Formula  Symmetry  Case  Theory  Vacuum work function [eV]
Zr2Co3Ga  P6_3/mmc  (10-12)-oriented surface  r²SCAN  3.46
Zr4N5  C2/m  (201)-oriented surface  r²SCAN  3.17
Ca3In4Sn  Cmcm  (130)-oriented surface  r2SCAN+rVV10  3.72
Li4Sn  R-3m  (01-12)-oriented surface  r²SCAN  2.64